DFT results

Formula, System, Functional, Remark, Principal ⁴³Ca hyperfine coupling smallest in magnitude [MHz], Ca-43 hyperfine principal value with the intermediate modulus [MHz], Largest-magnitude principal value of the ⁴³Ca hyperfine tensor [MHz]
wurtzite aluminum nitride, "pair made of a nitrogen-site vacancy and aluminum-site calcium (V_N–Ca_Al), charge -1, spin 1/2, about C1 symmetry, nucleus: Ca with 4 N at 2.20 to 2.95 Å, part of the defect, 2.94 Å from the atom with the most spin", hybrid DFT (HSE06), the isotropic part lacks core polarization, -0.09, 1.65, -8.63